DFT results

crystal, space group, functional, result
Bi3NbO7, "C2221, #20", hybrid DFT (HSE06), calculated min. direct gap 3.16 eV; calculated E_gap with SO coupling 2.84 eV
CsZn4P3, P4/mmm, DFT (r2SCAN), calculated min. direct gap 0.39 eV